{"compound": "c-Si", "system": "Nbᵢ center, charge 0, spin 1/2, about C3v symmetry, nucleus: Si with 4 Si at 2.35 to 2.36 Å, 6.09 Å from the atom with the most spin, mean of 6 alike", "method": "PBEsol on HSE06 geometries", "remark": "sensitive to the k-mesh", "local spin population from Voronoi analysis [electrons]": 0.006}
{"compound": "beta-Si₃N₄", "system": "Pt_Si center, charge -1, spin 1/2, about C1 symmetry, nucleus: Si with 4 N at 1.66 to 1.75 Å, 3.18 Å from the atom with the most spin, mean of 2 alike", "method": "PBEsol on HSE06 geometries", "local spin population from Voronoi analysis [electrons]": 0.011}